Simulation summary

quartz (SiO2) (P3221, trigonal), vanadium-on-Si substitution, in its lowest form at each charge by r2SCAN (remark: the supercell may bias an open shell's anisotropy; not checked against measurements) → slope of the formation energy with tensile biaxial strain in the (001) plane (charge -1, Fermi level at the valence band top) -68 meV/%, slope of the formation energy with tensile strain under uniaxial stress along [100] (charge -1, Fermi level at the valence band top, minimum over orientations) -43 meV/%, slope of the formation energy with tensile strain under uniaxial stress along [100] (charge -1, Fermi level at the valence band top, maximum over orientations) 1 meV/%
MgO, F–N complex (FO–NO), in its lowest form at each charge by r2SCAN (remark: the supercell may bias an open shell's anisotropy; not checked against measurements) → slope of the formation energy with tensile biaxial strain in the (001) plane (charge +1, Fermi level at the valence band top, minimum over orientations) -77 meV/%, slope of the formation energy with tensile biaxial strain in the (001) plane (charge +1, Fermi level at the valence band top, maximum over orientations) -64 meV/%, slope of the formation energy with tensile strain under uniaxial stress along [110] (charge +1, Fermi level at the valence band top, minimum over orientations) -54 meV/%, slope of the formation energy with tensile strain under uniaxial stress along [110] (charge +1, Fermi level at the valence band top, maximum over orientations) -19 meV/%
InGaZnO4 (P2/m), Zn on Ga's site next to Zn on Ga's site, with its cations ordered, in its lowest form at each charge by HSEsol (remark: the supercell may bias an open shell's anisotropy; not checked against measurements) → slope of the formation energy with tensile biaxial strain in the (001) plane (charge 0) -66 meV/%, slope of the formation energy with tensile strain under uniaxial stress along [100] (charge 0) -18 meV/%
monoclinic HfO2, Te-on-O substitution (TeO), in its lowest form at each charge by DD-r²SCAN (remark: the supercell may bias an open shell's anisotropy; not checked against measurements) → slope of the formation energy with tensile biaxial strain in the (001) plane (charge -1, Fermi level at the valence band top) -495 meV/%, slope of the formation energy with tensile strain under uniaxial stress along [100] (charge -1, Fermi level at the valence band top) -143 meV/%
corundum (Al2O3), N–vacancy complex (NO–VAl), in its lowest form at each charge by r2SCAN (remark: the supercell may bias an open shell's anisotropy; not checked against measurements) → slope of the formation energy with tensile biaxial strain in the (001) plane (charge -1, Fermi level at the valence band top) -199 meV/%, slope of the formation energy with tensile strain under uniaxial stress along [100] (charge -1, Fermi level at the valence band top, minimum over orientations) -103 meV/%, slope of the formation energy with tensile strain under uniaxial stress along [100] (charge -1, Fermi level at the valence band top, maximum over orientations) -10 meV/%
β-Ga2O3 (C2/m), Fe on Ga's site, in its lowest form at each charge by HSE06 (remark: the supercell may bias an open shell's anisotropy; not checked against measurements) → slope of the formation energy with tensile biaxial strain in the (001) plane (charge 0) -29 meV/%, slope of the formation energy with tensile strain under uniaxial stress along [100] (charge 0) -8 meV/%